Calculated properties

inward N diffusion at stepped Ir(211), nitrogen at 1.4 atoms per nm², moving from its lowest energy minimum at depths up to 2.15 Å to its lowest at depths of 2.15 to 4.3 Å by rev-vdW-DF2 → overall activation energy (no ZPE) 2.73 eV, ΔZPE‡ -0.01 eV, pre-exponential factor at 300 °C 6.9e+12 s⁻¹
amorphous HfO2 with 6.7 OH per nm², etch step *Hf + *OH + HF(g) + H2O(g) → *Hf-F + H2O(g) + H2O(g) (HF turning OH into H2O, with H2O as the proton's relay), 1.19 nm² cell by RPBE//r2SCAN+rVV10 (remark: not checked against measurements; a better way to the gas may need less; one patch of a glass that a learned potential made; the barrier may be largely the molecule's release from another site) → overall energy barrier, desorption included (largest energy rise from any state to any later state) 0.41 eV
low-cristobalite SiO2(101) with 4.9 single silanol groups per square nanometre, reaction O-SiMe2(NMe2)* + OH → O-SiMe2(NMeCH2)* + H2O (hydrogen abstraction by a radical; following O-H* + SiMe2(NMe2)2 → O-SiMe2(NMe2)* + HNMe2; the grafted Si is bonded to one O of the surface), 1.63 nm² supercell by rev-vdW-DF2//r2SCAN+rVV10 (remark: not checked against measurements; no saddle was found) → overall activation energy, largest rise from any state to a later one, with desorption included 0.26 eV
Ru(0001) with 4.0 F per nm² on its terrace, etch step *RuF4 + *F → RuF5(g) (the Ru is an adatom, and takes F from the terrace), 1.01 nm² cell by r2SCAN+rVV10 (remark: not checked against measurements; the open-shell product is less sure) → overall energy barrier, desorption included (largest energy rise from any state to any later state) 5.16 eV
nitrogen ingress at the (110) face of rhodium, nitrogen at 1.6 atoms per nm², moving from its lowest energy minimum at depths up to 2.15 Å to its lowest at depths of 2.15 to 4.3 Å by BEEF-vdW on rescaled rev-vdW-DF2 geometries (remark: run without spin, though it may be magnetic) → overall activation energy (no ZPE) 2.16 eV
Si(111), with one H on each top Si atom, etch step (*Si)SiH3 + H(g) → *Si• + SiH4(g) (H• breaking the last Si-Si back bond), 1.15 nm² cell by RPBE//r2SCAN+rVV10 (remark: r2SCAN+rVV10 missed its lab check on barriers; no saddle was found; semilocal DFT tends to lower or remove radicals' barriers) → overall activation energy (maximum energy rise from any state to any later state, desorption included) 0.00 eV